DFT results

Compound & Case & Theory & Remark & Average electrostatic potential at the atoms of layer 5 relative to those of layer 4 (layers numbered from the bottom) [mV] & net electron transfer from layer 4 to the overlying layer 5 [×10¹² cm⁻²] \\
\hline
5-layer stack of WS2 in AbA CaC AcA CaC AcA stacking & sites lettered from the bottom, anions in capitals & r²SCAN+rVV10 & not checked against measurements & -7.0 & 0.07 \\
AbA/BcB/AbA/CaC/AbA-stacked 5-layer MoS2 & sites lettered from the bottom, anions in capitals & r²SCAN+rVV10 & not checked against measurements & -61.7 & 1.81 \\